CuSe (copper(II) selenide) [P4/nmm] by rev-vdW-DF2 => resistivity times mean free path, ρλ (in the basal plane) 10.06 10⁻¹⁶ Ω m², resistivity times mean free path, ρλ (along c) 11.98 10⁻¹⁶ Ω m²
NbRh [P4/mmm] by GGA-PBE => resistivity times mean free path, ρλ (in the basal plane) 5.864 10⁻¹⁶ Ω m², resistivity times mean free path, ρλ (along c) 5.673 10⁻¹⁶ Ω m²